First-principles data

Formula & Space group & System & Method & Computed band gap [eV] \\
\hline
PtB & P6$_3$/mmc & same cell size and shape as LiB & DFT (PBEsol) & 0.0 \\